Computed values

compound	symmetry	functional	density ρ [g cm⁻³]	mean NN distance [Å]	unit-cell parameter a [Å]	lattice parameter b [Å]	cell length c [Å]	conventional unit-cell parameter β [°]
Bi4Se3SCl4	Pm	PBE+D3(BJ)	6.367	2.806	7.223	3.999	11.26	90.31